Calculated properties

compound	symmetry	case	theory	remark	result
Al₂InBaGe	Imm2	-	PBEsol	-	lowest ω_opt(Γ) (< 0 if imaginary) 69.32 cm-1; electron-phonon coupling constant λ 0.473; electronic mean free path at T = 300 K 6.784 nm
ordered NaInSi₀.₅Ge₁.₅O₆	P1	-	r²SCAN	-	lowest ω_opt(Γ) (< 0 if imaginary) 87.37 cm-1; mean high-frequency relative permittivity 3.161; directionally averaged long-wavelength refractive index 1.778
Cd4S2SeTe	P3m1	-	PBEsol	-	lowest ω_opt(Γ) (< 0 if imaginary) 24.07 cm-1; average κ_L at 300 K 3.781 W m-1 K-1; κ_ph(300 K) perpendicular to the c axis 4.100 W m-1 K-1; c-axis phonon thermal conductivity κ_ph at T = 300 K 3.145 W m-1 K-1; average κ_L at 300 K (isotopically pure) 3.846 W m-1 K-1
LiSbAs₂	I4̄2d	-	MACE-MPA-0 (machine-learned potential)	-	lowest ω_opt(Γ) (< 0 if imaginary) 39.14 cm-1
InCuZr	F4̄3m	at the lattice parameters of ZrAuIn	GAM	-	lowest ω_opt(Γ) (< 0 if imaginary) 142.0 cm-1
Al₄AuSi	P4/mmm	-	PET-OMat-S (machine-learned potential)	-	lowest ω_opt(Γ) (< 0 if imaginary) 109.6 cm-1
Ga₃Cu₂Sr	P6/mmm	-	PET-OMat-S (machine-learned potential)	-	lowest ω_opt(Γ) (< 0 if imaginary) 69.28 cm-1
Cu₄PtIrMg₂	I4/mmm	-	HSEsol	-	lowest ω_opt(Γ) (< 0 if imaginary) 68.92 cm-1
Sn₂NiZnY	I4̄m2	at the lattice parameters of YZnNiGe₂	PBEsol	-	lowest ω_opt(Γ) (< 0 if imaginary) -66.98 cm-1
B2 CoSi	-	ε_[001] = +1%, uniaxial	HSE06	-	lowest ω_opt(Γ) (< 0 if imaginary) 273.9 cm-1
TiCuZnGe	Pmmm	-	PBEsol	-	lowest ω_opt(Γ) (< 0 if imaginary) 128.4 cm-1
VMo₂C₂	R3̄m	-	PET-OMat-S (machine-learned potential)	-	lowest ω_opt(Γ) (< 0 if imaginary) 107.5 cm-1
cubic perovskite BaNbO3	Pm-3m	-	AM05	-	lowest ω_opt(Γ) (< 0 if imaginary) 130.0 cm-1
Al₂NiMo	P4/mmm	-	HSE06	doubtful: differences from other cells or methods may come from unequal k-meshes, smearings or other settings	lowest ω_opt(Γ) (< 0 if imaginary) 135.2 cm-1
ordered Hg₀.₅Zn₀.₅Se₀.₅S₀.₅	Cc	ε_[010] = -1.2%, uniaxial	PBEsol	-	lowest ω_opt(Γ) (< 0 if imaginary) 32.75 cm-1
ordered Ga₀.₂₅Al₀.₇₅P₀.₂₅As₀.₇₅	Cm	biaxially strained by -0.5% in the (010) plane	r²SCAN	-	lowest ω_opt(Γ) (< 0 if imaginary) 74.27 cm-1; mean high-frequency relative permittivity 8.602; directionally averaged long-wavelength refractive index 2.933
IrBaF₆	R3̄m	+1.5% biaxial (112̄0) strain at constant perpendicular cell length	SevenNet-l3i5 (machine-learned potential)	-	lowest ω_opt(Γ) (< 0 if imaginary) 29.01 cm-1
Sn₂S₃	C2/m	-	LDA	-	lowest ω_opt(Γ) (< 0 if imaginary) 61.76 cm-1
Sb₂S₂Se	R3̄m	-	rVV10	-	lowest ω_opt(Γ) (< 0 if imaginary) 51.49 cm-1
Ca₂SrAs₂	P3̄m1	-	PBEsol	-	lowest ω_opt(Γ) (< 0 if imaginary) 96.76 cm-1; mean high-frequency relative permittivity 7.498; directionally averaged long-wavelength refractive index 2.738
LaLi₂KP₂	P3̄m1	-	LDA	-	lowest ω_opt(Γ) (< 0 if imaginary) 90.53 cm-1
GaInYSc	P4mm	-	MACE-MPA-0 (machine-learned potential)	-	lowest ω_opt(Γ) (< 0 if imaginary) 90.45 cm-1
FeNb₅	P4/mmm	biaxially strained by -0.8% in the (001) plane	MACE-MPA-0 (machine-learned potential)	-	lowest ω_opt(Γ) (< 0 if imaginary) 67.92 cm-1
SnSiO4	Cmmm	at 10 GPa	PBEsol	-	lowest ω_opt(Γ) (< 0 if imaginary) 104.4 cm-1; average κ_L at 300 K 38.57 W m-1 K-1; average κ_L at 300 K (isotopically pure) 40.25 W m-1 K-1